formula	space group	theory	remark	energy of formation [eV per atom]
MnPt₂Al	Cmmm	RPA@PBEsol	not the ground state; doubtful: it includes the strain energy of another functional's geometry	-0.79
Au₆Sn₅	C2/c	SG4	doubtful: it includes the strain energy of another functional's geometry	-0.16
Mg3MoO6	R3	MS2	-	-2.57
Al2CS	R-3m	hybrid DFT (HSE06)	doubtful: it includes the strain energy of another functional's geometry	-0.47
MnCoF6	R-3	hybrid DFT (HSE06)	not the ground state	-2.50
Hf3Si3N8	C2	DFT (PBEsol)	-	-1.35
CdZnPbSe4	I-4	DFT (PBEsol)	-	-0.35
Sr3Sc2ZrO9	P-3m1	DFT (r2SCAN)	-	-3.22